Calculated properties

According to MACE-MPA-0 (machine-learned potential), Al2Zr2Se3S3 in Pm has a Hill-averaged shear modulus G_H of 31.26 GPa, an aggregate Young's modulus Y (VRH) of 77.63 GPa, a ν_H of 0.242, a polycrystalline longitudinal elastic wave velocity v_l of 4.553 km s⁻¹, a polycrystalline transverse sound velocity of 2.657 km s⁻¹ and a Debye temperature Θ_D from the average sound velocity of 316.2 K.